Computed values

| crystal | theory | remark | log10 of an upper bound on the high-pressure rate constant in s⁻¹ at 200 °C | log10 of an upper bound on the high-pressure rate constant in s⁻¹ at 300 °C | log10 of an upper bound on the high-pressure rate constant in s⁻¹ at 400 °C |
|---|---|---|---|---|---|
| gas-phase reaction GaH2(OMe) → GaH2 + OMe | a collision-limit estimate on ωB97M(2)//PBE0-D3(BJ) | not checked against measurements | -25.9 | -18.3 | -12.9 |
| gas-phase reaction SiPhCl3 → SiCl3 + Ph | a collision-limit estimate on CCSD(T)//PBE0-D3(BJ) | not checked against measurements | -28.1 | -19.8 | -14.0 |